Computed values

[r2SCAN ΔSCF on r2SCAN+rVV10 geometries] SiO2(101) (α-cristobalite, single SiOH: 4.9 nm⁻²), N atom (in C4H12NO3Si; bonded to 2 C and Si; accepting an H bond from O) of the adsorbed product of the step O-SiMe2(NMe2)* + O3 → O-SiMe(NMe2)(CH2-OOOH)* (earlier: SiMe2(NMe2)2 binds at O-H and loses NMe2 as HNMe2), surface coverage 0.61 nm⁻² (remark: not checked against measurements; the product may have lower forms): core-level N 1s binding-energy shift (relative to N bonded to 2 C and Si in gaseous SiMe2(NMe2)2) = 0.85 eV, initial-state part of the N 1s shift (relative to N bonded to 2 C and Si in gaseous SiMe2(NMe2)2) = 1.51 eV, final-state (screening) part of the N 1s shift (relative to N bonded to 2 C and Si in gaseous SiMe2(NMe2)2) = -0.66 eV
[HSE06] diamond cubic Si (Fd-3m), substitutional Pt complexed with the H interstitial (Pt_Si–H_i), charge 0, spin 1/2, about Cs symmetry, nucleus: H with 1 Pt at 1.62 Å, part of the defect, 1.62 Å from the atom with the most spin: isotropic ¹H hyperfine coupling a = -11.3 MHz, axial ¹H hyperfine coupling b (A∥ = a + 2b) = -2.00 MHz, net spin on the atom (in its Voronoi cell) = 0.014 electrons, net s spin on the atom (in its PAW sphere) = -0.003 electrons
[RPBE-D3//r2SCAN+rVV10] O3 adsorbed on bare InP(110), coverage 0.68 per nm², reacted: split into 3 × O (on In and P), 2 O-O bonds opened (remark: the same calculation in r2SCAN+rVV10 missed its lab check; other products may be lower): reactive adsorption energy from the gas (negative if exothermic) = -8.37 eV
[PBE0-D3(BJ) on r2SCAN+rVV10 geometries] organosilicate glass (SiCOH) with CH2 as a quarter of its bridges (modelled as Si32C16O48H32), reaction Si-O + HBr → Si-Br + H-O of one molecule with one Si-O bond, at one 1.62 Å bond picked for a low product, with the attacked Si bonded to 4 O, and the leaving O to 2 Si at an angle of 131° to the bond (remark: the glass is a bond-switching model): calculated gap of the cell at Γ (before the molecule comes) = 7.13 eV, calculated gap of the cell at Γ (with the molecule beside it, before it reacts) = 7.20 eV, calculated gap of the cell at Γ (in the product) = 7.13 eV
[r2SCAN] amorphous In-Ga-Zn-O (In:Ga:Zn = 2:3:1), O atom (bonded to 1 In and 2 Ga; 2.58 Å from the defect) at an O vacancy (charge 0; the missing O was bonded to 2 In and 1 Ga; nearest metals In at 2.2 Å, In at 2.3 Å, Ga at 2.9 Å, In at 3.0 Å and Zn at 3.4 Å) (remark: such values missed their lab check; a learned potential made the glass; it may ionize in a larger cell): quadrupole coupling C_Q of ¹⁷O = 5.64 MHz, field-gradient asymmetry η = 0.19
[r2SCAN-D4//ωB97X-D3(BJ)] gaseous Mo(NtBu)H2, name: (tert-butylimido)dihydridomolybdenum (remark: the singlet is spin-contaminated, so the true gap is probably about twice this): electronic energy of the singlet relative to the triplet = 0.26 eV
[HSE06 on r2SCAN+rVV10 geometries] 5-layer stack of BN in Ab Ca Ac Ca Ab stacking, site order: bottom to top, uppercase = anion (remark: not checked against measurements): valence band maximum relative to the vacuum above (at 0.93 of the way from Γ to K) = -6.515 eV, share of the valence band maximum on layer 1 from the bottom = 3 %, share of the valence band maximum on layer 2 from the bottom = 26 %, share of the valence band maximum on layer 3 from the bottom = 42 %, share of the valence band maximum on layer 4 from the bottom = 26 %, share of the valence band maximum on layer 5 from the bottom = 3 %
[harmonic transition-state theory on RPBE//rev-vdW-DF2] F–H bond cleavage (HF* → F* + H*) on the Si termination of hexagonal MoSi2(10-11): log10 of the forward rate constant in s⁻¹ (200 °C) = 7.0, log10 of the forward rate constant in s⁻¹ (300 °C) = 7.7, log10 of the forward rate constant in s⁻¹ (400 °C) = 8.2, log10 of the backward rate constant in s⁻¹ (300 °C, per site at unit coverages) = -1.7, log10 of the reaction probability per collision from the gas (300 °C) = -5.6